Computed values

1. MnNi14Cu (P4/mmm): r2SCAN meta-GGA resistivity times mean free path along worst axis 9.28 ×10⁻¹⁶ Ω m², spin polarisation of current 71 %